DFT results

Formula; Symmetry; System; Method; Calculated minimum direct band gap [eV]
Mg5TeSe4; Immm; +2% isotropic strain within the (100) plane; GW (G₀W₀@r2SCAN); 1.885